DFT results

Calculations on Cs2RbMg3H9 [R-3m] (-3% uniaxial strain along [11-20]) with r2SCAN meta-GGA yield a theoretical band gap E_g of 3.47 eV. With DD-r²SCANH, we obtain for AlSbO4 [P3121] a theoretical band gap E_g of 6.89 eV. With DFT-LDA, we obtain for SiO2 [P21/c] (-0.75% biaxial strain in the (100) plane) a theoretical band gap E_g of 6.26 eV. Experimentally, unstrained SiO2 (phase not stated) has a band gap of 9.0 eV (indirect). Calculations on CoGe2 [Fm-3m] with WC yield a theoretical band gap E_g of 0.00 eV. As measured, CoGe2 (phase not stated) has a band gap of 0 eV (metallic, no gap). With HSE06+D3(BJ), we obtain for V2O5 [P-1] (-1% uniaxial strain along [100]) a theoretical band gap E_g of 3.54 eV. In experiments on unstrained V2O5 (Pmmn), the band gap is 2.2 eV. Calculations on SrSnS2 [Cm] with HSEsol yield a theoretical band gap E_g of 0.81 eV. Calculations on ScSbV2O8 [P2] with B3PW91 yield a theoretical band gap E_g of 3.98 eV. Calculations on ordered In0.25Al0.75P [Amm2] with r2SCAN meta-GGA yield a theoretical band gap E_g of 1.70 eV. Calculations on Cd3SnTe4 [I-42m] with HSE06 hybrid DFT yield a theoretical band gap E_g of 1.24 eV. Calculations on PtSSe [P-3m1] with HSE06+D3(BJ) (remark: doubtful: it relaxed to a cell whose proportions differ from the given one's by over 8%) yield a theoretical band gap E_g of 0.00 eV. Calculations on AlSe [C2/m] with rev-vdW-DF2 yield a theoretical band gap E_g of 1.27 eV. With HSE06 hybrid DFT, we obtain for Ta2Si [I4/mcm] (-1.2% biaxial strain in the (110) plane) a theoretical band gap E_g of 0.00 eV. Experiment gives unstrained Ta2Si (I4/mcm) a band gap of 0 eV (metallic, no gap).